At the GGA-PBEsol level, LiGa3 (space group Pm-3m) (on the lattice of LuGa3) shows a near-Fermi-level density of states (DOS, window half-width ≈ 0.2 eV) of 0.405 states/eV per atom, a polycrystalline shear modulus in the Voigt-Reuss-Hill approximation of 14.71 GPa, a VRH Young's modulus of 38.60 GPa, an elastic tensor component C11 of 57.82 GPa, an elastic tensor component C12 of 22.35 GPa and an elastic tensor component C44 of 12.98 GPa.
At the GGA-PBEsol level, CoNi2Cu2 (space group R-3m) (-0.5% biaxial strain in the (0001) plane) shows a lattice constant a of 2.459 Å, a c-axis length of 30.53 Å, a mass density of 9.454 g/cm3, an average distance from each atom to its closest neighbor of 2.444 Å, a d_min(Cu–first shell) of 2.459 Å and a largest Cu–ligand distance in the first coordination shell of 2.531 Å.
According to GGA-PBEsol, In₄Ga₂As₃Sb₃ (space group Amm2, No. 38) (+4.5% shear strain between [100] and [010]) has a near-Fermi-level density of states (DOS, window half-width ≈ 0.4 eV) of 0.323 states/eV per atom, a total energy per atom referenced to zero strain of 4.931 meV atom⁻¹ and a σ_shear of 1.484 GPa.
At the DFT-LDA level, the tungsten molybdenum chromium nitride WMo₆CrN₈ (space group Pm, No. 6) (-2% biaxial strain in the (001) plane) shows a calculated electronic band gap of 0.00 eV.